Simulation summary

| formula | symmetry | case | functional | remark | result |
|---|---|---|---|---|---|
| clean amorphous Al₂O₃ surface | - | N atom (bonded to 2 C and Si, and to Al of the surface) of intact adsorbed SiMe3(NMe2), surface concentration Γ = 0.90 nm⁻² | r²SCAN+rVV10 | one small patch, and a learned potential made the glass; at best metastable, as a reacted form is lower | bonded N–C distance 1.49 Å; bonded N–Si distance 1.83 Å; length of the N-Al bond to the substrate 2.01 Å; height relative to the topmost heavy atom of the surface before adsorption 1.7 Å |
| monoclinic hafnia | - | zirconium substitutional on hafnium next to nitrogen in an interstitial position, charge +2, spin 1/2, about C1 symmetry, nucleus: O with 1 N at 1.36 Å and 3 Hf at 2.24 to 2.43 Å, 1.36 Å from the atom with the most spin | HSE06 | - | principal component of A(¹⁷O) with the smallest absolute value 6.39 MHz; ¹⁷O HFC principal value A_ii (second largest in magnitude) 8.86 MHz; ¹⁷O principal hyperfine coupling constant (largest in magnitude) -58.4 MHz; core-polarisation term of the isotropic ¹⁷O HFCC 15.7 MHz |
| wurtzite GaN | P63mc | Na on Ga's site, charge +1, 3 unpaired electrons, no free-carrier scattering, 1e20 defects/cm³ | r²SCAN + T-matrix and Boltzmann transport | this method missed its lab check on dopants that give free carriers; the defect's scattering is probably a little low; leaves out scattering by the defect's spin or reorientation; the change in the bonds probably reaches beyond the atoms calculated; sensitive to a small gap between the defect's levels | mode-averaged phonon-defect scattering rate at ν = 1 THz 0.46 ns⁻¹; mode-averaged phonon-defect scattering rate at ν = 1.5 THz 2.4 ns⁻¹; mode-averaged phonon-defect scattering rate at ν = 2 THz 8.1 ns⁻¹; mode-averaged phonon-defect scattering rate at ν = 3 THz 51 ns⁻¹; mode-averaged phonon-defect scattering rate at ν = 4 THz 130 ns⁻¹; mode-averaged phonon-defect scattering rate at ν = 6 THz 69 ns⁻¹ |
| freestanding (011)-oriented Hf₀.₅Zr₀.₅O₂ thin film 8 cation layers thick, cut from the ferroelectric orthorhombic Pca2_1 phase | - | polarization along the c axis, alternating Hf/Zr layers, per 37 Å² surface cell: 3 adsorbed H₂O per side, 1 H⁺ moved from the positive to the negative side | PBEsol on r²SCAN+rVV10 geometries | not checked against measurements; some molecules are loosely bound and turn easily; sensitive to the arrangement of H | electron potential energy in vacuum outside the positive polar surface minus that outside the negative one -0.67 eV |
| bcc niobium metal | - | magnesium on a lattice site next to a single vacancy, at the global minimum of its migration energy profile | RPBE | a rival form or path lies close; the same calculation in PBEsol missed its lab check | lowest eigenvalue of the elastic dipole tensor (positive for lattice expansion) -7.9 eV; intermediate principal elastic dipole component (sign convention: positive = expansive) -4.0 eV; elastic dipole tensor, max. principal value (> 0 for expansion) -4.0 eV |
| stibnite antimony sulfide | - | hafnium substitutional on antimony, at the 4c position, 5 × S at ⟨d⟩ = 2.70 Å, Δμ = 0 for every species exchanged, relative to its elemental phase | HSE06 | a hybrid suits this metal reservoir poorly; not checked against measurements | ΔH_f (E_F = E_VBM + E_g/2) -3.87 eV; most stable charge state with the Fermi level at midgap 1 e; E_f(q = +1, E_F = E_VBM) -4.79 eV; E_f(q = -1, E_F = E_VBM) -1.88 eV |
| the reaction N2H4* → NH2NH* + H* on Ir(211) precovered with 1.6 (EtCp) per nm² | - | 1.82 nm² cell | r²SCAN+rVV10//rev-vdW-DF2 | not checked against measurements | ΔE_r (each adsorbed species calculated separately) -0.80 eV |
| the reaction Rh(hfac)(CO)2(g) + 3/4 Al(CH3)3(g) → Rh(s) + 3/4 Al(hfac)(CH3)2(g) + 1/2 CF3CHO(g) + 1/2 C2H4(g) + 2 CO(g) | - | hfac: hexafluoroacetylacetonate | optB88-vdW//rev-vdW-DF2 | this method missed its lab check, putting depositions too far uphill | electronic reaction energy ΔE_r 0.32 eV; reaction free energy ΔG(T = 200 °C, p_i = 1 bar for each gas) -1.15 eV; reaction free energy ΔG(T = 300 °C, p_i = 1 bar for each gas) -1.43 eV; reaction free energy ΔG(T = 400 °C, p_i = 1 bar for each gas) -1.71 eV |
| α-cristobalite SiO2(101) with 4.9 single silanols per nm² | - | etch step (*O)SiF3 + HF(g) + H2O(g) → *OH + H2O(g) + SiF4(g) (HF breaking the last Si-O back bond, with H2O as the proton's relay), 1.63 nm² cell | r²SCAN+rVV10 | the saddle covers only a later part of the step; the saddle covers only part of the step; so low a frequency is only rough | TS imaginary frequency (lower bound) 57 cm-1 |
| cobalt monosilicide | P2₁3 | iodine in an interstitial position, host Si forced off its site and replaced there by I, exposed to 1 bar I2 gas, compound formation suppressed | RPBE on rescaled r²SCAN geometries | not checked against measurements; the small cell strains the interstitial, raising its energy | log10 of the iodine solubility (atoms per host atom) at 100 °C -155.7; log10 of the iodine solubility (atoms per host atom) at 400 °C -88.5; log10 of the iodine solubility (atoms per host atom) at 800 °C -57.3 |
| amorphous In-Ga oxide (In:Ga = 2:1) | - | O atom (neighbours Ga at 1.88 Å (which has 4 O), In at 2.13 Å (5 O), In at 2.23 Å (5 O), In at 2.53 Å (6 O); 1.82 Å from the defect) at an O vacancy (charge +2; the missing O was bonded to 1 In and 2 Ga; nearest metals Ga at 2.1 Å, Ga at 2.2 Å, In at 2.3 Å, Ga at 3.2 Å and In at 3.5 Å) | HSE06 on r²SCAN geometries | such values missed their lab check; a learned potential made the glass | NQCC C_Q for ¹⁷O -3.69 MHz; EFG tensor asymmetry 0.82 |
| an O vacancy near the interface of orthorhombic Hf0.5Zr0.5O2(100) on amorphous Al2O3 | - | 4.6 Å into the orthorhombic Hf0.5Zr0.5O2 from interface 2, at a site bonded to 1 Hf + 2 Zr | HSE06 | one site in one model; a metastable level; this method missed its lab check | thermodynamic charge-state transition energy (-1/-2) measured from the valence band top of amorphous Al₂O₃ 4.49 eV; conduction band minimum of amorphous Al₂O₃ minus the (-1/-2) charge transition level 0.94 eV |